| Crystal | Space group | System | Method | Remark | Result |
|---|---|---|---|---|---|
| Ca₃Ag₃As₂P | P-62c | - | PET-OMat-S (machine-learned potential) | - | formation enthalpy -0.8 eV atom⁻¹ |
| In₂AlN₃ | P3m1 | neutral N vacancy defect (site 6 of 6), pure-element reservoirs, 48-atom supercell | LDA | doubtful: it includes the strain energy of another functional's geometry | formation energy E_f 3.7 eV |